* diamond (C), substitutional F impurity (F_C): r2SCAN with HSE06 band edges (remark: the host's gap may be too narrow) charge-state transition level (0/-1) referenced to the VBM 3.63 eV, charge-state transition level (0/-1) under the CBM 1.67 eV
* gas-phase OH⁺ formation via e⁻ + CoO(OH)2 → CoO(OH) + OH⁺ + 2e⁻: r2SCAN-D4//ωB97X-D3(BJ) (remark: not checked against measurements; the double hybrid and the other functionals disagree) thermodynamic energy threshold E_thr at 0 K 15.81 eV
* (0001) surface of β-Si3N4 bearing 6.0 NH2 and 6.0 NH per square nanometer, band of the Si-N stretch of NH2 bonded to Si (mixed with the motion of the slab's own bonds; one mode per cell) at the reacting site before the step N-H* + SiMe3Cl → N-SiMe3* + HCl, lateral cell size 1.5 nm²: r2SCAN+rVV10 (remark: not checked against measurements) IR intensity per cell with the field normal to the surface 22 km/mol
* B4 ZnO, Mn at an interstitial site (Mn_i), lowest-energy structure on the migration pathway: DFT (r2SCAN) (remark: a rival form or path lies close; not checked against measurements) relaxation volume ΔV_rel of the +2 charge state, Fermi energy at the valence band edge 18.3 Å3, ΔV_rel (q = +2, EF = EC) 21.6 Å3
* otherwise hydrogen-terminated Si(001) 2x1 surface, reaction H* + Br* → HBr(g) (recombinative desorption) at the two atoms of one dimer (Si-H and Ge-Br), 2.36 nm² slab cell: r2SCAN+rVV10 (remark: not checked against measurements) ΔE_rxn (separated products) 2.70 eV, pre-desorption reaction energy (to adsorbed products) 2.50 eV, product desorption energy 0.20 eV
* aqueous reaction with reactants H2O2 and Ge(OH)3(GeH3) and products H2O and Ge(OH)3(OGeH3), undissociated solutes at 1 mol L⁻¹ in pure water, no explicit solvent molecules: ωB97M-V/SMD//B3LYP-D4 (remark: checked against only a few measurements) reaction Gibbs energy ΔrG at 25 °C -364.1 kJ mol⁻¹, electronic energy difference ΔEel (products minus reactants) -378.6 kJ mol⁻¹
* low quartz (SiO2), F-Ge pair (F_O–Ge_Si), charge 0, C1 symmetry, local vibrational mode: the only one, mainly a stretch of Si-F, in a phonon gap: HSE06 at r2SCAN's lattice (remark: its lab check passed, but had no case like this) harmonic vibrational frequency 960 cm-1
* reaction Ru(C6H6)(chd)* → Ru(chd)* + C6H6* on Ru(0001) precovered with 7.5 H per nm², 1.59 nm² cell, chd: 1,3-cyclohexadiene: optB88-vdW//rev-vdW-DF2 (remark: the same calculation in rev-vdW-DF2 missed its lab check on clean surfaces' barriers; the path may rise further; any barrier to entering the layer is left out; only an estimate, as no saddle converged) transition-state energy relative to the gas-phase reactant -0.60 eV
* a-InGaZnO4 at a low density of 4.75 g/cm³, O atom (bonded to 1 In and 2 Ga; 3.07 Å from the defect) at interstitial H (charge +1; as a hydroxyl; nearest metals Ga at 2.4 Å, In at 2.7 Å, Ga at 3.3 Å, Zn at 3.5 Å and Ga at 3.7 Å): DFT (r2SCAN) (remark: such values missed their lab check; a learned potential made the glass) nuclear quadrupole coupling constant C_Q of ¹⁷O 5.07 MHz, electric field gradient asymmetry parameter 0.19
* SnO2 (tetragonal, P42/mnm) with 1.56% F occupancy of the O site (8.6×10²⁰ cm⁻³), neutral dopants in a periodic supercell, undoped r2SCAN lattice parameters, without SOC: TASK on r2SCAN geometries (remark: not checked against measurements) relative band velocity at EF (doped/undoped, with the dopant-array band-folding correction) 1, Bloch spectral weight of the unfolded band at the Fermi level EF 98 %, fluorine admixture in the band at the Fermi energy 0.5 %, replaced-atom character of the undoped band at the Fermi surface 0.7 %
* gas-phase ion-pair formation e⁻ + SnMe2(tBu) → SnMe(tBu)⁺ + CH3⁻ + e⁻: PBE0-D3(BJ)//ωB97X-D3(BJ) (remark: not checked against measurements) thermodynamic energy threshold E_thr at 0 K 8.82 eV
* YPd (Cmcm, no. 63): DFT (PBEsol) (remark: not checked against measurements) AFS (sum of spin-up and spin-down) 25.0 Å⁻², average Fermi velocity 5.54 ×10⁵ m/s, density of states at the Fermi level 0.643 states/(eV atom)